Computed values

C5Y4 [Pbam] by r2SCAN meta-GGA -> density of states N(E) averaged over approximately EF ± 0.4 eV 0.347 states/eV per atom
Al6CuRu [P2/m], neutral missing copper atom, 32-atom supercell by N12 -> density of states N(E) averaged over approximately EF ± 0.4 eV 0.424 states/eV per atom